compound; space group; case; functional; remark; result
Ir2TiGa; Fm-3m, cubic; -; HSE06; -; heat of formation -0.88 eV per atom
Sb2SeTe2; R3m, rhombohedral; -; PET-OMat-S (machine-learned potential); doubtful: it includes the strain energy of another functional's geometry; heat of formation -0.17 eV per atom
YAlB2O6; R-3, rhombohedral; -; PBEsol+SOC; -; conduction-band effective mass 1.40 m_0
Zr3NbAl2C2; P3m1, trigonal; -; MACE-MPA-0 (machine-learned potential); -; average volume per atom 16.6 Å³/atom
Ca3Au2Zn2Sb4; P-3m1, trigonal; -; r2SCAN; -; mean density of states in a window of roughly ±0.4 eV centred on EF 0.110 states/eV per atom
CaTiIrAl; P4/nmm; -0.5% biaxial strain in the (110) plane; r2SCAN; -; "elastic strain energy 0.637 meV/atom; mean in-plane stress (negative in compression) -0.998 GPa"
MgCoAl4O8; F-43m, cubic; -; B1WC; -; magnetization M 0.21 μB per atom
V5In; Cmmm, orthorhombic; -; r²SCAN+SOC; -; average volume per atom 14.5 Å³/atom
Pt3Ag5; P4/mmm, tetragonal; -; EAM (force field); without LO-TO splitting; ω_max(Γ) 171 cm^-1
MgAg2F8; I422, tetragonal; -; LC-ωPBE; -; "E_onset (α = 10 μm⁻¹) 9.251 eV; R at 589 nm 4.131 %; RI at 589 nm 1.510; optical constant k at λ = 589 nm 0.000; RI at 193 nm 1.625; optical constant k at λ = 193 nm 0.000"
NaBrF6; R-3m, rhombohedral; -; EV93; -; theoretical min. direct gap 3.821 eV
NaNCO; R3m, rhombohedral; +2.4% biaxial strain in the (0001) plane, other dimensions held; HSE06; -; theoretical band gap 5.80 eV
LaRu2GeSi; I4mm, tetragonal; +2.25% biaxial strain in the (001) plane; PET-MAD-S 1.6 (machine-learned potential); -; "elastic strain energy 10.37 meV/atom; mean in-plane stress (negative in compression) 4.310 GPa"
K2HgSiSe4; I-42m, tetragonal; -; MACE-MPA-0+D3(BJ) (machine-learned potential); -; "G_VRH 10.26 GPa; aggregate Young's modulus Y (VRH) 27.17 GPa; C11 40.90 GPa; C12 17.43 GPa; C13 10.14 GPa; C33 81.03 GPa"
V3Re2Al; P4/mmm, tetragonal; -; r²SCAN+rVV10; -; magnetization M 0.30 μB per atom
CrIrGa; P3m1, trigonal; -; HSE06; -; lowest optical-branch frequency at the BZ center (negative for an imaginary mode) 96.26 cm^-1
In5HfN6; C2/m, monoclinic; -; PET-OMat-S (machine-learned potential); -; heat of formation -0.04 eV per atom
GeSn3S7Se; R3m, rhombohedral; on the lattice of HfSn3S7Se; ωB97X; -; theoretical min. direct gap 5.943 eV
Cr3Sn; Pm-3n; -; WC; -; mean density of states in a window of roughly ±0.2 eV centred on EF 0.931 states/eV per atom
Heusler TiNi2Al; -; -0.8% biaxial strain in the (001) plane; LAK; -; average volume per atom 12.9 Å³/atom
Mo5Ru2; C2/m, monoclinic; -; PET-OMat-S (machine-learned potential); -; heat of formation 0.21 eV per atom
SrMgSi4; P6/mmm, hexagonal; -; PBEsol; -; "mean density of states in a window of roughly ±0.2 eV centred on EF 0.462 states/eV per atom; G_VRH 13.47 GPa; aggregate Young's modulus Y (VRH) 37.47 GPa; Poisson's ratio νH in the Hill approximation 0.391"
Hg4Se3S; Cc; -; HSE06+D3(BJ); doubtful: it includes the strain energy of another functional's geometry; energy relative to the Pm ordering -2.397 meV/atom
Ga2S2Te; I41md, tetragonal; +1% uniaxial strain along [100], other dimensions held; r2SCAN; -; "elastic strain energy 0.419 meV/atom; uniaxial normal stress (compression negative) 0.650 GPa"